Calculated properties

Task: estimate the ωB97X-D3(BJ) result for gaseous CrCl2⁺ (quartet, cation of: chromium dichloride).
Answer: charge on the Cr atom from Hirshfeld population analysis (HPA) 0.93 e, Hirshfeld charge per Cl atom 0.04 e, integrated spin density on the Cr atom (Hirshfeld partitioning) 3.13 and spin population (Hirshfeld) of each chlorine atom -0.07

Q: What does ωB97X-D3(BJ) give for gaseous CrCl4 (name: chromium tetrachloride)?
A: The charge on the Cr atom from Hirshfeld population analysis (HPA) is 0.52 e, the Hirshfeld charge per Cl atom is -0.13 e, the integrated spin density on the Cr atom (Hirshfeld partitioning) is 1.88 and the spin population (Hirshfeld) of each chlorine atom is 0.03.

Q: What does ωB97X-D3(BJ) give for gaseous CrMe⁺ (quintet, cation of: methylchromium)?
A: The charge on the Cr atom from Hirshfeld population analysis (HPA) is 1.02 e, the Hirshfeld charge of the methyl ligand is -0.02 e, the integrated spin density on the Cr atom (Hirshfeld partitioning) is 4.14 and the Hirshfeld spin population on the methyl ligand is -0.14.

Task: estimate the ωB97X-D3(BJ) result for gaseous CrS⁺ (quartet, cation of: chromium monosulfide).
Answer: charge on the Cr atom from Hirshfeld population analysis (HPA) 0.87 e, charge on the S atom from Hirshfeld population analysis (HPA) 0.13 e, integrated spin density on the Cr atom (Hirshfeld partitioning) 4.23 and integrated spin density on the S atom (Hirshfeld partitioning) -1.23

Q: What does ωB97X-D3(BJ) give for gaseous CrOBr2⁻ (quartet, anion of: dibromooxochromium)?
A: The charge on the Cr atom from Hirshfeld population analysis (HPA) is 0.37 e, the charge on the O atom from Hirshfeld population analysis (HPA) is -0.51 e, the Hirshfeld charge per Br atom is -0.43 e, the integrated spin density on the Cr atom (Hirshfeld partitioning) is 2.98, the integrated spin density on the O atom (Hirshfeld partitioning) is -0.09 and the spin population (Hirshfeld) of each bromine atom is 0.06.

Q: What does ωB97X-D3(BJ) give for gaseous CrOCl4⁺ (doublet, rearranged, cation of: tetrachlorooxochromium)?
A: The charge on the Cr atom from Hirshfeld population analysis (HPA) is 0.68 e, the charge on the O atom from Hirshfeld population analysis (HPA) is -0.13 e, the Hirshfeld q_min(Cl) is -0.01 e, the Hirshfeld charge of the most positive chlorine atom is 0.25 e, the integrated spin density on the Cr atom (Hirshfeld partitioning) is 0.98 and the integrated spin density on the O atom (Hirshfeld partitioning) is -0.16.

Task: estimate the ωB97X-D3(BJ) result for gaseous CrO2(OH)⁻ (triplet, anion of: hydroxodioxochromium).
Answer: charge on the Cr atom from Hirshfeld population analysis (HPA) 0.50 e, net Hirshfeld charge on each monatomic O ligand of the central Cr -0.55 e, Hirshfeld partial charge of the OH fragment -0.39 e, integrated spin density on the Cr atom (Hirshfeld partitioning) 2.02, Hirshfeld spin population on each terminal O atom bonded to the central Cr -0.05 and Hirshfeld spin on the coordinated OH group 0.08

Task: estimate the ωB97X-D3(BJ) result for gaseous CrH⁻ (quintet, anion of: chromium monohydride) (remark: a ground state's spin is unsure).
Answer: charge on the Cr atom from Hirshfeld population analysis (HPA) -0.70 e, charge on the H atom from Hirshfeld population analysis (HPA) -0.30 e, integrated spin density on the Cr atom (Hirshfeld partitioning) 4.04 and integrated spin density on the H atom (Hirshfeld partitioning) -0.04

Q: What does ωB97X-D3(BJ) give for gaseous CrBr3⁻ (quintet, anion of: chromium tribromide)?
A: The charge on the Cr atom from Hirshfeld population analysis (HPA) is 0.29 e, the Hirshfeld charge per Br atom is -0.43 e, the integrated spin density on the Cr atom (Hirshfeld partitioning) is 3.78 and the spin population (Hirshfeld) of each bromine atom is 0.07.

Task: estimate the ωB97X-D3(BJ) result for gaseous CrO2(OH)2 (name: dihydroxodioxochromium).
Answer: charge on the Cr atom from Hirshfeld population analysis (HPA) 0.83 e, net Hirshfeld charge on each monatomic O ligand of the central Cr -0.28 e and q_Hirshfeld per OH ligand -0.13 e

Q: What does ωB97X-D3(BJ) give for gaseous CrBr4⁻ (quartet, anion of: chromium tetrabromide)?
A: The charge on the Cr atom from Hirshfeld population analysis (HPA) is 0.35 e, the Hirshfeld q_min(Br) is -0.36 e, the Hirshfeld charge of the most positive bromine atom is -0.32 e, the integrated spin density on the Cr atom (Hirshfeld partitioning) is 2.84, the min. Hirshfeld spin on one Br atom is 0.02 and the maximum Hirshfeld spin population ρs(Br) is 0.06.

Q: What does ωB97X-D3(BJ) give for gaseous CrO3 (name: chromium trioxide)?
A: The charge on the Cr atom from Hirshfeld population analysis (HPA) is 0.95 e and the Hirshfeld charge per O atom is -0.32 e.

Q: What does ωB97X-D3(BJ) give for gaseous CrO2⁻ (quartet, anion of: chromium dioxide)?
A: The charge on the Cr atom from Hirshfeld population analysis (HPA) is 0.21 e, the Hirshfeld charge per O atom is -0.61 e, the integrated spin density on the Cr atom (Hirshfeld partitioning) is 3.17 and the spin population (Hirshfeld) of each oxygen atom is -0.08.

Q: What does ωB97X-D3(BJ) give for gaseous CrBr3⁺ (triplet, cation of: chromium tribromide) (remark: a ground state's spin is unsure)?
A: The charge on the Cr atom from Hirshfeld population analysis (HPA) is 0.61 e, the Hirshfeld q_min(Br) is 0.11 e, the Hirshfeld charge of the most positive bromine atom is 0.17 e, the integrated spin density on the Cr atom (Hirshfeld partitioning) is 2.38, the min. Hirshfeld spin on one Br atom is -0.23 and the maximum Hirshfeld spin population ρs(Br) is -0.08.

Task: estimate the ωB97X-D3(BJ) result for gaseous CrOF3⁺ (singlet, cation of: trifluorooxochromium).
Answer: charge on the Cr atom from Hirshfeld population analysis (HPA) 1.13 e, charge on the O atom from Hirshfeld population analysis (HPA) 0.00 e and Hirshfeld charge per F atom -0.04 e